## A15 CoV₃
r2SCAN results
ε_2 at 3 eV excluding the intraband (Drude) term: 18
ε_2 at 5 eV excluding the intraband (Drude) term: 11

## Zr₆GeP₂ (P-62m)
r2SCAN results
ε_2 at 3 eV excluding the intraband (Drude) term: 8.6
ε_2 at 5 eV excluding the intraband (Drude) term: 8.8

## Sn₅In₆Sr (Immm)
r2SCAN results
ε_2 at 0.5 eV excluding the intraband (Drude) term: 171
ε_2 at 0.75 eV excluding the intraband (Drude) term: 105
ε_2 at 1 eV excluding the intraband (Drude) term: 75
ε_2 at 1.25 eV excluding the intraband (Drude) term: 55
ε_2 at 1.5 eV excluding the intraband (Drude) term: 45
ε_2 at 2 eV excluding the intraband (Drude) term: 31

## Cr₃Mo (Fm-3m)
r2SCAN results
ε_2 at 0.5 eV excluding the intraband (Drude) term: 37
ε_2 at 0.75 eV excluding the intraband (Drude) term: 16
ε_2 at 1 eV excluding the intraband (Drude) term: 11
ε_2 at 1.25 eV excluding the intraband (Drude) term: 14
ε_2 at 1.5 eV excluding the intraband (Drude) term: 21
ε_2 at 2 eV excluding the intraband (Drude) term: 36

## Mg3IrPd2Ga3 (P-62m)
r2SCAN results
ε_2 at 3 eV excluding the intraband (Drude) term: 9.9
ε_2 at 5 eV excluding the intraband (Drude) term: 6.8

## Al₃Er₂Si₂ (C2/m)
r2SCAN results
ε_2 at 0.5 eV excluding the intraband (Drude) term: 35
ε_2 at 0.75 eV excluding the intraband (Drude) term: 33
ε_2 at 1 eV excluding the intraband (Drude) term: 32
ε_2 at 1.25 eV excluding the intraband (Drude) term: 30
ε_2 at 1.5 eV excluding the intraband (Drude) term: 30
ε_2 at 2 eV excluding the intraband (Drude) term: 29

## CdHg₃H₄ (Immm)
r2SCAN+rVV10 results
ε_2 at 3 eV excluding the intraband (Drude) term: 4.4
ε_2 at 5 eV excluding the intraband (Drude) term: 2.9

## Au₆Pd₂Nb (C2/m)
r2SCAN results
ε_2 at 3 eV excluding the intraband (Drude) term: 15
ε_2 at 5 eV excluding the intraband (Drude) term: 6.3

## SnIn₂Pt₉ (P4/mmm)
r2SCAN results
ε_2 at 3 eV excluding the intraband (Drude) term: 15
ε_2 at 5 eV excluding the intraband (Drude) term: 6.9

## Hf3PN6 (Cmc21)
r2SCAN results
ε_2 at 0.5 eV excluding the intraband (Drude) term: 6.6
ε_2 at 0.75 eV excluding the intraband (Drude) term: 3.3
ε_2 at 1 eV excluding the intraband (Drude) term: 3.2
ε_2 at 1.25 eV excluding the intraband (Drude) term: 3.0
ε_2 at 1.5 eV excluding the intraband (Drude) term: 2.4
ε_2 at 2 eV excluding the intraband (Drude) term: 1.4

## AlMoFe₂ (Fm-3m)
r2SCAN results
ε_2 at 0.5 eV excluding the intraband (Drude) term: 48
ε_2 at 0.75 eV excluding the intraband (Drude) term: 34
ε_2 at 1 eV excluding the intraband (Drude) term: 33
ε_2 at 1.25 eV excluding the intraband (Drude) term: 31
ε_2 at 1.5 eV excluding the intraband (Drude) term: 28
ε_2 at 2 eV excluding the intraband (Drude) term: 25

## Ga₂RuNiSr (I-4m2)
r2SCAN results
ε_2 at 0.5 eV excluding the intraband (Drude) term: 31
ε_2 at 0.75 eV excluding the intraband (Drude) term: 36
ε_2 at 1 eV excluding the intraband (Drude) term: 48
ε_2 at 1.25 eV excluding the intraband (Drude) term: 36
ε_2 at 1.5 eV excluding the intraband (Drude) term: 28
ε_2 at 2 eV excluding the intraband (Drude) term: 15